Calculated properties

We ran r2SCAN+rVV10 on CsSeO2F (P21/m, No. 11) and found that its Cs 5p electron count per atom (filled states) is 6.0, its band center ε_5p − E_VBM of occupied Cs states is -5.74 eV, its Se 4p electron count per atom (filled states) is 2.1, its band center ε_4p − E_VBM of occupied Se states is -4.38 eV, its O 2p electron count per atom (filled states) is 4.9 and its band center ε_2p − E_VBM of occupied O states is -1.89 eV.